orthorhombic Sr2OI2 (Cmmm, no. 65) by r2SCAN meta-GGA → calculated direct gap Eg,dir 3.316 eV